| compound | symmetry | case | functional | remark | result | experiment |
|---|---|---|---|---|---|---|
| Nb2FeCo3 intermetallic | P63/mmc, #194 | - | r2SCAN, from the Fermi surface | - | average plasma frequency 1.92 eV | - |
| strontium disilicide | P4332, #212 | - | DFT-r2SCAN | - | density 3.41 g/cc; energy above the lowest-energy combination of other phases -31 meV atom⁻¹; atomization energy per atom 4.13 eV atom⁻¹; D(EF) 0.11 per eV per atom | density = 3.35 g/cm³ (cubic) |
| HfCuSiAs | P4/nmm, #129 | - | DFT-r2SCAN | - | bulk elastic modulus 136 GPa | - |
| Mg3ZnTe4 (magnesium zinc telluride) | I-42m, #121 | - | r2SCAN+rVV10 with independent particles and G0W0's gap, at long wavelengths | - | independent-particle birefringence Δn in the long-wavelength limit 0.000; n(0) (IPA) 2.27 | - |
| inverse Heusler Fe2CoSi | F-43m, #216 | gap: HSE06, wavelength: 193, period: 100, width: 30, height: 150 | an index that was given by hand | with an index that was given by hand | wire-grid polarizer extinction ratio at 193 nm 21.8 dB; WGP transmittance at 193 nm 29 %; film refractive index at 193 nm 1.76; film extinction coefficient at 193 nm 1.14 | - |
| Hf2TiN3 | P-3m1 | double counting: following, bands: r2scan, kelvin: 600, wavelength: 5000 | r2SCAN+DMFT at 600 K with no U on the anions, paramagnetic, from the conductivity under 0.5 eV | - | effective plasma frequency ωp from the DMFT optical spectral weight below 0.5 eV 7.53 eV | - |
| Nb3N2 (niobium nitride) | R-3c, #167 | - | Boltzmann equation in r2SCAN+rVV10 | - | off-diagonal share of the lattice thermal conductivity at 300 K from r2SCAN Boltzmann transport 0.17 %; average frequency-normalised phonon linewidth at 300 K (Boltzmann transport, r2SCAN) 0.14 % | - |
| MgB2C2 | Pnnm, #58 | - | DFT-HSE06 | - | formation enthalpy -0.17 eV atom⁻¹ | - |